First-principles data

hexagonal lithium cadmium borate; r²SCAN (remark: without LO-TO splitting); ω_max(Γ): 1325 1/cm
Cs2SrPuO6 in Fm-3m; r²SCAN (remark: without LO-TO splitting); ω_max(Γ): 715 1/cm